Computed values

At the ωB97M(2) with measured sublimation enthalpies and rev-vdW-DF2's formation energy of the solid level, the reaction Co(iPr-dad)2(g) + SiCl4(g) → CoSi(s) + 4 CH3CHCH2(g) + 4 HCN(g) + 4 HCl(g) (iPr-dad: 1,4-diisopropyl-1,4-diazabutadiene) (remark: the same calculation in ωB97M-V missed its lab check) shows a 298 K reaction enthalpy of 8.37 eV.
At the LAK on r2SCAN geometries level, β-Ga2O3 (C2/m) with Lu on 8.33% of the Ga sites (3.2×10²¹ cm⁻³) (periodic array of neutral dopants, site beside 6 O, at the undoped r2SCAN lattice, no spin-orbit coupling) (remark: not checked against measurements) shows a calculated band gap of the pristine host of 3.246 eV and a calculated HOMO–LUMO gap of the doped supercell over the sampled k-points of 3.551 eV.
According to ωB97M-V/C-PCM//B3LYP-D4, the cleavage of the Si–Cl bond in the SiH(SiH3)2–Cl cluster model of halogen-etched silicon by HF2⁻ in aqueous solution (3 further explicit waters, etchant at 1 mol/L, associative path) (remark: this method missed its lab check) has a reactant-complex free energy at 25 °C, referenced to the free reactants of 21.9 kJ mol⁻¹, a ΔG(INT) vs. separated reactants (adduct, 25 °C) of -15.3 kJ mol⁻¹ and a Gibbs free energy of the product complex relative to the separated reactants at 25 °C of -31.7 kJ mol⁻¹.
At the r2SCAN+rVV10 level, yttrium and tantalum co-doped tetragonal-phase Hf0.5Zr0.5O2 (P42/nmc), at 3.12% and 3.12% of cation sites, respectively (stress-free, one quasi-random Hf15Zr15YTaO64 cell) (remark: not checked against measurements) shows a short lattice constant of the pseudocubic cell of 5.067 Å, an intermediate-length cell edge in the pseudocubic setting of 5.071 Å and a longest pseudocubic lattice constant of 5.196 Å.
At the GGA-PBEsol level, a CuInP2S6-type monolayer of CuInP2Se6 in its polar form (the polar form is taken with its dipole pointing up, in an applied vertical field D/ε0, positive upward, atoms held fixed) (remark: not checked against measurements) shows a calculated E_gap under a -2 V/nm applied field of 1.010 eV, a calculated E_gap under a -1 V/nm applied field of 1.007 eV, a calculated E_gap under a -0.4 V/nm applied field of 1.004 eV, a calculated E_gap under a 0 V/nm applied field of 1.002 eV, a calculated E_gap under a 0.4 V/nm applied field of 1.000 eV and a calculated E_gap under a 1 V/nm applied field of 0.996 eV.
At the HSE level, an O–O defect pair (O(i)–O(i)) in C-type yttrium oxide (in its lowest form at each charge) (remark: the pair may not be bound; the supercell may bias an open shell's anisotropy; not checked against measurements) shows an ε(+2/+1) − E_VBM at ΔV/V = -1.5% (hydrostatic) of 0.382 eV, an ε(+2/+1) − E_VBM at ΔV/V = +1.5% (hydrostatic) of 0.442 eV, a charge transition level ε(+2/+1) relative to the VBM at -2% biaxial strain in the (001) plane, most favorable defect orientation of 0.338 eV, a charge transition level ε(+2/+1) relative to the VBM at +2% biaxial strain in the (001) plane, most favorable defect orientation of 0.386 eV, a thermodynamic transition level (+2/+1) relative to the valence band maximum, uniaxial stress along [110] giving -1% strain, energetically preferred orientation of 0.394 eV and a thermodynamic transition level (+2/+1) relative to the valence band maximum, uniaxial stress along [110] giving +1% strain, energetically preferred orientation of 0.407 eV.
According to r²SCAN, an O atom (bonded to 4 Zn; 3.12 Å from the defect) at an O vacancy holding one H (charge -1; as H on metal; the missing O was bonded to 1 In and 3 Zn; nearest metals Zn at 1.5 Å, Zn at 1.8 Å, In at 2.0 Å, Zn at 2.5 Å and Zn at 3.1 Å) in non-crystalline In-Zn oxide of metal composition In:Zn = 1:3 (remark: such values missed their lab check; a learned potential made the glass; it may ionize in a larger cell; metals trap two of the electrons, and in HSE06 such forms are almost never as stable as charge +1) has a nuclear quadrupole coupling constant C_Q of ¹⁷O of -1.87 MHz and a quadrupole asymmetry parameter η of 0.80.
According to transition-state theory with Eckart tunneling on PW6B95-D3(BJ)//ωB97X-D3(BJ), the gas-phase ligand exchange Cu(Me-amd) + BH3 → CuH + BH2N(C(CH3)(NCH3))(CH3) (Me-amd: N,N'-dimethylacetamidinate) (remark: not checked against measurements; in ωB97M-V at 300 °C it's limited by collisions, so only an upper bound; overstated, as the saddle lies below the reactants; the pair may be trapped as a complex) has a log10 of the high-pressure-limit rate constant (cm³ molecule⁻¹ s⁻¹) at 100 °C of -9.2, a log10 of the high-pressure-limit rate constant (cm³ molecule⁻¹ s⁻¹) at 200 °C of -9.2, a log10 of the high-pressure-limit rate constant (cm³ molecule⁻¹ s⁻¹) at 300 °C of -9.1 and a log10 of the high-pressure-limit rate constant (cm³ molecule⁻¹ s⁻¹) at 400 °C of -9.1.
At the LC-ωPBE-D3(BJ)/SMD//B3LYP-D4 level, the aqueous cleavage of the Si-H bond of Si(OH)3-H by water (3 further explicit waters, in pure water, associative path) (remark: this method missed its lab check) shows a reactant-complex free energy at 25 °C, referenced to the free reactants of 13.2 kJ mol⁻¹, a Gibbs energy change at 25 °C on going from the separated reactants to transition state 1 (Si-O formation accompanied by 2 H transfers) of 87.3 kJ mol⁻¹, a ΔG(INT) vs. separated reactants (adduct, 25 °C) of 87.9 kJ mol⁻¹, a ΔG(separated reactants → TS2) for Si–H bond cleavage with transfer of H at 25 °C of 105.9 kJ mol⁻¹ and a Gibbs free energy of the product complex relative to the separated reactants at 25 °C of -67.1 kJ mol⁻¹.
At the r2SCAN+rVV10 with HSE06 band edges level, substitutional As on the Mo site in 2H-molybdenum diselenide (in the growth that favours it most, with chemical potentials relative to the elements of -0.34 eV for As and -2.27 eV for Mo) (remark: not checked against measurements) shows a defect formation energy of the 0 charge state for E_F at the valence band edge of 2.88 eV, a defect formation energy of the -1 charge state for E_F at the valence band edge of 3.49 eV and an E_form (E_F at midgap) of 2.79 eV.
According to r2SCAN ΔSCF on HSE06 geometries, a Si atom (bonded to 3 O at 1.61 to 1.65 Å and 1 Si at 2.53 Å; 1.4 Å from the defect's centre; 4.7 Å into the amorphous SiO2 from the interface at the Si face (0001) of 4H-SiC) at an O vacancy (charge 0; 5.4 Å into the amorphous SiO2 from the interface at the Si face (0001) of 4H-SiC) in a stack of nitrided SiO2 on the (0001) and (000-1) faces of 4H-SiC (remark: atoms' shifts narrowly missed their lab check; one small model of the interface; the frozen core made Si's shifts 12% too large in test molecules) has a Si 2p core-level shift relative to the same atom in the defect-free structure of -0.67 eV.
At the HSE06 + transition-state theory with a kT/h prefactor level, missing N atom near the interface of an Al2O3 film on GaN(0001) (6.2 Å into the GaN from interface 2, the N face, (000-1), of GaN against Al2O3, total charge +2, reaction: H in the N vacancy → the vacancy + H on a nearby anion) (remark: one path at one site in one model; not checked against measurements) shows a log10 of the zero-point-energy-corrected forward reaction frequency in Hz (s⁻¹) at 125 °C of -16.3 and a log10 of the zero-point-energy-corrected forward reaction frequency in Hz (s⁻¹) at 400 °C of -4.1.